{"formula": "SrAg2Sn2", "sg": "I4/mmm", "case": "(001) facet, top layer half a layer of Ag, then Sn", "xc": "DFT (r2SCAN)", "isotropic surface stress f (tensile positive) [N/m]": 0.7}
{"formula": "InRu2O6", "sg": "P-3m1", "case": "(10-10) facet, top layer half a layer of O, then half a layer of O, half a layer of InRu2, half a layer of O, half a layer of O and 2 O", "xc": "DFT (r2SCAN)", "isotropic surface stress f (tensile positive) [N/m]": 0.5}
{"formula": "NaDySe2", "sg": "R-3m", "case": "(10-11) facet, top layer half a layer of Na, then Se", "xc": "r2SCAN+rVV10", "remark": "4f levels left out", "isotropic surface stress f (tensile positive) [N/m]": 0.2}
{"formula": "AgCdInSe3", "sg": "Cm", "case": "(010) facet, top layer AgCdInSe3, then AgCdInSe3", "xc": "r2SCAN+rVV10", "isotropic surface stress f (tensile positive) [N/m]": 0.5}
{"formula": "skutterudite IrP3", "sg": "Im-3", "case": "(100) surface, ending in half a plane of P over P and Ir", "xc": "DFT (r2SCAN)", "isotropic surface stress f (tensile positive) [N/m]": 1.5}
{"formula": "AgHg2BS4", "sg": "Pmn21", "case": "(110) facet, top layer BS, then S", "xc": "DFT (r2SCAN)", "isotropic surface stress f (tensile positive) [N/m]": 0.1}
{"formula": "trigonal SbI3", "case": "(10-14) facet, top layer I (out of SbI2), then half a layer of I, SbI (out of SbI2) and SbI2", "xc": "r2SCAN+rVV10", "isotropic surface stress f (tensile positive) [N/m]": 0.0}
{"formula": "MnCo3Al2", "sg": "P-3m1", "case": "(10-11) facet, top layer half a layer of Mn2Al, then 3 Co", "xc": "DFT (r2SCAN)", "isotropic surface stress f (tensile positive) [N/m]": 0.3}